Simulation summary

GeF4⁻ formation from gaseous GeF4(NH3) by electron-induced dipolar dissociation with loss of NH3⁺ was studied in CCSD(T)//ωB97X-D3(BJ) (remark: not checked against measurements), where its thermochemical threshold Eth(0 K) equals 9.57 eV.
the gas-phase dissociative ionization e⁻ + TeCl(OtBu) → Te(OtBu) + Cl⁺ + 2 e⁻ was studied in ωB97M-V//ωB97X-D3(BJ) (remark: not checked against measurements), where its thermochemical threshold Eth(0 K) equals 15.72 eV.
Within CCSD(T)//ωB97X-D3(BJ), the gas-phase ion-pair dissociation e⁻ + Zn(SiCl3)Cl → Zn(SiCl3)⁺ + Cl⁻ + e⁻ (remark: not checked against measurements) is found to have a thermochemical threshold Eth(0 K) of 8.27 eV.
Within CCSD(T)//ωB97X-D3(BJ), F⁺ fragment ion production via e⁻ + MoF5(SH) → MoF4(SH) + F⁺ + 2e⁻ in the gas phase (remark: not checked against measurements; some of this molecule's thresholds have a large triples correction) is found to have a thermochemical threshold Eth(0 K) of 20.37 eV.
the gas-phase dissociative ionization e⁻ + Ni(CO)3(NCMe) → Ni(CO)2(NCMe)⁺ (rearranged) + CO + 2 e⁻ (NCMe: acetonitrile) was studied in PBE0-D3(BJ)//ωB97X-D3(BJ) (remark: not checked against measurements; the double hybrid and the other functionals disagree), where its thermochemical threshold Eth(0 K) equals 7.47 eV.
Within B2GP-PLYP-D3(BJ)//ωB97X-D3(BJ), the fragmentation of an isolated Co(CF3)(CO)3 molecule into Co(CO)3⁻ and CF3 upon electron attachment (remark: not checked against measurements; the double hybrid and the other functionals disagree; a ground state's spin is unsure) is found to have a thermochemical threshold Eth(0 K) of -2.05 eV.
Within PBE0-D3(BJ)//ωB97X-D3(BJ), the gas-phase ion-pair formation e⁻ + Co(vtms)(CO)(NO) → Co(vtms)(NO)⁻ + CO⁺ + e⁻ (vtms: vinyltrimethylsilane) (remark: not checked against measurements) is found to have a thermochemical threshold Eth(0 K) of 14.61 eV.
the gas-phase dissociative electron attachment e⁻ + CoCl2(SMe2) → CoCl2⁻ + Me2S was studied in CCSD(T)//ωB97X-D3(BJ) (remark: not checked against measurements), where its thermochemical threshold Eth(0 K) equals -1.48 eV.